{"compound": "3C-SiC", "space_group": "F-43m", "system": "interstitial F, charge +1", "method": "PBEsol", "remark": "from a small supercell, whose images affect the defect strongly; rough, as an atom is too loosely held to be harmonic", "k_stretch(F–C) for the nearest C [eV/Å²]": 9.1, "k_stretch(F–Si) for the nearest Si [eV/Å²]": 15.8, "F–C stretching force constant for the 2nd nearest C atom [eV/Å²]": 6.7, "k_stretch(F–Si) for the 2nd–3rd closest Si atoms to F [eV/Å²]": 3.5}